crystal, space group, case, theory, remark, result
Sn₂GeC₃N₈, Pm, -, GGA-PBE, -, V/N 10.2 Å³/atom
Hg₂ZnSSe₂, Cm, "(010) face, thickness t = 4.2 Å", GGA-PBEsol, doubtful: it includes the strain energy of another functional's geometry, γ_surf 0.28 J/m^2